Computed values

According to r²SCAN, a Ta_Zn center in ordered Mg0.125Zn0.875Se (F-43m) (ordered compound, not a random alloy, Wyckoff site 4b, 4 × Se at d_avg = 2.47 Å) has a minimum Ta–Se interatomic distance in charge state +3 of 2.41 angstrom, an off-center displacement of Ta (charge state +3) of 0.04 angstrom, a minimum Ta–Se interatomic distance in charge state +2 of 2.48 angstrom, an off-center displacement of Ta (charge state +2) of 0.04 angstrom, a minimum Ta–Se interatomic distance in charge state +1 of 2.55 angstrom and an off-center displacement of Ta (charge state +1) of 0.01 angstrom.